Computed values

Q: What does LDA give for Au3Cu3Sn5Bi [P3m1] (remark: doubtful: it includes the strain energy of another functional's geometry)?
A: The formation energy is -0.12 eV per atom.